3C-SiC in F-43m, +1.5% biaxial strain in the (111) plane by GGA-PBE -> m_e* 0.30 m0; vs experiment: unstrained SiC (zincblende, F-43m): electron mass = 0.31 m_e
monoclinic LiGaSiO4 in #12, at 4 GPa by GGA-PBEsol -> m_e* 0.42 m0
GeSi7 in R3m, +2% biaxial strain in the (0001) plane, other dimensions held by GFN1-xTB (tight binding) -> m_e* 0.36 m0
trigonal Al4PAs2Sb in #156 by GGA-PBEsol -> m_e* 0.16 m0
rhombohedral ordered Cd0.125Zn0.875Te in #160 by PBE+D4 -> m_e* 0.08 m0
orthorhombic lead zirconate titanate 50/50 (Pb2ZrTiO6) in #25, -2% [001] uniaxial strain by GGA-PBE (remark: doubtful) -> m_e* 1.11 m0
YAl3O6 in Pm by rSCAN -> m_e* 0.75 m0
monoclinic ordered Sn0.5Ge0.5S in #9 by vdW-DF-C09 -> m_e* 0.21 m0
GaB2N2P in P3m1 by GGA-PBEsol -> m_e* 0.42 m0
rhombohedral zinc metasilicate (ZnSiO3) in #155, +1% equibiaxial strain in (0001) by GGA-PBE -> m_e* 0.30 m0
orthorhombic scandium orthoniobate (ScNbO4) in #65, +2.4% equibiaxial strain in (010) by GGA-PBE -> m_e* 0.86 m0
Zr2N2O in Cc by GGA-PBE -> m_e* 1.22 m0
trigonal MgCdZn4O6 in #156 by DFT-LDA (remark: doubtful: the gap is so narrow that the bands may be inverted) -> m_e* 0.13 m0
orthorhombic Si2GeO6 in #21 by GLLB-SC -> m_e* 0.61 m0
indium(II) sulfide (InS), 2D slab, uniaxial strain ε_yy = +1.5%, y in-plane and ⊥ shortest lattice vector by GGA-PBE -> m_e* 0.24 m0
trigonal ordered Ge0.5Si0.5O2 in #150, at 3 GPa by vdW-DF-cx -> m_e* 0.89 m0
ScAlO3 in R3, -0.5% biaxial strain in the (0001) plane by GGA-PBEsol (remark: doubtful: the k-points may have missed a band edge, or a crossing of bands) -> m_e* 2.63 m0
double perovskite MgLa2TiO6, at 12 GPa by GGA-PBE -> m_e* 1.93 m0
orthorhombic CuGaAsCl in #24, at 8 GPa by MS2 (remark: doubtful) -> m_e* 0.50 m0
tetragonal ScAgSn2O6 in #121 by GGA-PBEsol -> m_e* 0.30 m0
anhydrite (anhydrous calcium sulfate) in #63, +1% equibiaxial strain in (100) by optB88-vdW -> m_e* 0.52 m0
rhombohedral K2CaC2O6 in #166, -3% equibiaxial strain in (0001) by r²SCAN -> m_e* 0.77 m0
tetragonal PbTi2SnO6 in #123, at 3 GPa by GGA-PBEsol (remark: doubtful) -> m_e* 0.64 m0
NiWO4 in P2/c, +1.5% uniaxial strain along [001] by r²SCAN -> m_e* 0.93 m0